Calculated properties

HSE06 run on cubic diamond (carbon), F(C), spin state with total moment 2 μB for defect charge -1 and 1 μB for defect charge -2 (remark: such barriers missed their lab check, and real ones can be far lower) finished: ΔE_b for e⁻ capture (Marcus), initial charge state -1 = 0.00 eV
DD-r2SCAN run on monoclinic hafnia, C(O), at the O site with 4 Hf neighbors (average distance 2.20 Å), spin moment 1 μB in the -1 charge state and 0 μB in the -2 charge state (remark: one charge is never the lowest (negative U); the host also self-traps holes; such barriers missed their lab check, and real ones can be far lower) finished: ΔE_b for h⁺ capture (Marcus), initial charge state -2 = 1.57 eV
DD-r2SCAN run on bixbyite indium(III) oxide, H(i)–Va(O) pair, total spin moment of 1 μB in the +2 charge state and 0 μB in the +1 charge state, with a metastable structure in the +2 charge state (remark: one charge is never the lowest (negative U); the pair isn't bound at some charges; one vibration describes it poorly; the host also self-traps holes; from an extrapolated curve; such barriers missed their lab check, and real ones can be far lower) finished: ΔE_b for h⁺ capture (Marcus), initial charge state +1 = 0.00 eV
HSE06 run on zinc blende SiGe (F-43m), Mn(Si), chemically ordered alloy, total spin moment of 3 μ_B in the 0 charge state and 4 μ_B in the -1 charge state (remark: may be a broken-symmetry spin state; such barriers missed their lab check, and real ones can be far lower) finished: ΔE_b for e⁻ capture (Marcus), initial charge state 0 = 1.27 eV, ΔE_b for h⁺ capture (Marcus), initial charge state -1 = 0.29 eV
HSE06 run on 4H-SiC (P63mc), Cu on Si's site, on the hexagonal site of Si, net spin 2 μB at charge -1 and 1 μB at charge -2 (remark: such barriers missed their lab check, and real ones can be far lower) finished: ΔE_b for e⁻ capture (Marcus), initial charge state -1 = 0.91 eV, ΔE_b for h⁺ capture (Marcus), initial charge state -2 = 2.26 eV
r²SCAN run on β-silicon nitride (P6_3/m), Sb(N), N site with Si coordination number 3 and average bond distance 1.74 Å, supercell moment 0 μB for charge +2, 1 μB for charge +1, metastable atomic arrangement for charge +2 (remark: it has rearranged away from the named sites; one charge is never the lowest (negative U); such barriers missed their lab check, and real ones can be far lower) finished: ΔE_b for e⁻ capture (Marcus), initial charge state +2 = 1.26 eV, E_b,p (classical, CC diagram, q = +1 before capture) = 0.00 eV, ΔE_b for h⁺ capture (Marcus), initial charge state +1 = 0.00 eV
DD-r2SCAN run on diamond cubic silicon, Pt(Si), spin state with total moment 1 μB for defect charge +1 and 0 μB for defect charge 0 (remark: the spin is unsure; the carrier changes its orbital on the way; such barriers missed their lab check, and real ones can be far lower) finished: ΔE_b for h⁺ capture (Marcus), initial charge state 0 = 0.07 eV
HISS run on wurtzite aluminum nitride, Ge(N), spin state with total moment 2 μB for defect charge +1 and 1 μB for defect charge 0 (remark: the carrier changes its orbital on the way; such barriers missed their lab check, and real ones can be far lower) finished: ΔE_b for h⁺ capture (Marcus), initial charge state 0 = 1.08 eV